Computed values

compound, symmetry, system, method, remark, result
zinc-blende GaAs, F-43m, "vacancy of As next to a vacancy of Ga, charge +1, spin 1/2, about Cs symmetry, nucleus: As with 3 Ga at 2.45 Å, with the most spin", HSE, "sensitive to the k-mesh; rough, as it's sensitive to the k-mesh", ⁷⁵As NQCC 91.7 MHz; EFG asymmetry parameter η 0.17
low quartz (silicon(IV) oxide), -, "As-B pair (As_Si–B_Si), charge +1, spin 1/2, about C1 symmetry, nucleus: As with 4 O at 1.66 to 1.68 Å, part of the defect, 3.92 Å from the atom with the most spin", DD-PBE0 on HSE06 geometries, "HSE06, which gave the structure, may spread the hole too far", ⁷⁵As NQCC -38.3 MHz; Voronoi atomic spin population ρ -0.001 electrons